When Al self-diffusion along the coincidence interface of Al(111) with N-terminated TiN(111) (matched at 13:12 surface cells, rotated by 16.1°, TiN strained by -1.7% and -1.7%) is calculated with DFT-PBEsol (remark: the same calculation in r2SCAN missed its lab check; an idealized interface; the clean interface may be only metastable; may depend on the cell's width), the E_f(Al_i) is 2.13 eV.